Simulation summary

When a single Cu adatom at a B-type step on Cu(111) with Ni in every other edge site is calculated with r²SCAN+rVV10 (remark: this method missed its lab check on barriers; the added element's arrangement is assumed), the hopping barrier on the upper terrace is 0.070 eV, the hopping barrier along the step's foot is 0.426 eV, the barrier for descending the step by a hop, from its upper edge is 0.509 eV, the Ehrlich-Schwoebel barrier by a hop (descent saddle less terrace saddle) is 0.333 eV, the barrier for descending the step by exchange, from its upper edge is 0.310 eV and the Ehrlich-Schwoebel barrier by exchange (descent saddle less terrace saddle) is 0.134 eV. When Mo/Mo(110), single adatom at a close-packed step with alternating Mo and Ag edge atoms is calculated with r²SCAN+rVV10 (remark: this method missed its lab check on barriers; the adatom is metastable, as it's lower once it enters or rearranges the surface; the slab's magnetism may be an artefact; the added element's arrangement is assumed), the hopping barrier on the upper terrace is 0.666 eV, the hopping barrier along the step's foot is 0.825 eV, the barrier for descending the step by a hop, from its upper edge is 1.964 eV, the Ehrlich-Schwoebel barrier by a hop (descent saddle less terrace saddle) is 1.835 eV, the barrier for descending the step by exchange, from its upper edge is 0.421 eV and the Ehrlich-Schwoebel barrier by exchange (descent saddle less terrace saddle) is 0.292 eV. We ran PBEsol on a single Rh adatom at an A step (with a square microfacet), with Ru in every second site of its edge, of Rh(111) (remark: the same calculation in r2SCAN+rVV10 missed its lab check on barriers; the added element's arrangement is assumed) and found that its hopping barrier on the upper terrace is 0.286 eV, its hopping barrier along the step's foot is 0.931 eV, its barrier for descending the step by a hop, from its upper edge is 0.589 eV, its Ehrlich-Schwoebel barrier by a hop (descent saddle less terrace saddle) is 0.086 eV, its barrier for descending the step by exchange, from its upper edge is 0.432 eV and its Ehrlich-Schwoebel barrier by exchange (descent saddle less terrace saddle) is -0.071 eV. When Ru adatom on Ru(0001) at a B step with a triangular microfacet and Co at every third edge site is calculated with PBEsol (remark: the same calculation in r2SCAN+rVV10 missed its lab check on barriers; functionals disagree on its spin; the added element's arrangement is assumed), the hopping barrier on the upper terrace is 0.678 eV, the hopping barrier along the step's foot is 0.653 eV, the barrier for descending the step by a hop, from its upper edge is 0.704 eV, the Ehrlich-Schwoebel barrier by a hop (descent saddle less terrace saddle) is 0.211 eV, the barrier for descending the step by exchange, from its upper edge is 0.397 eV and the Ehrlich-Schwoebel barrier by exchange (descent saddle less terrace saddle) is -0.096 eV.